First-principles data

compound & symmetry & functional & nearest neighbours (V–O) [Å] & nearest neighbours (V–S) [Å] & nearest neighbours (Na–O) [Å] \\
\hline
Na3VO2S2 & Pbca & r²SCAN & 1.67 & 2.19 & 2.24 \\